Crystal; System; Theory; Remark; log10 uptake-rate ratio, W(110) over SiO₂, at 350 °C (lower bound); Upper bound for the uptake rate on W(110) relative to that on SiO₂, as log10, at 350 °C
clean W(110) vs. amorphous SiO₂ with 4.1 OH/nm²; "initial uptake of trichloro(cyclopentadienyl)hafnium after the inhibitor acetylacetone (enol) (100 Pa; a layer with a one-molecule gap in each cell wherever it stays), precursor gas at 10 Pa"; transition-state theory on rev-vdW-DF2//r2SCAN+rVV10 (no better than guessing on published processes); "this method missed its lab check on sticking probabilities; first steps on ideal surfaces, not a film's selectivity; one patch of a glass that a learned potential made; the limits are for a further step that takes 1 s or no time; the slab has a lower form; this approach missed its lab check on selectivity; uptake on SiO2 may be too low; uptake on W(110) may be too high"; 0.4; 3.6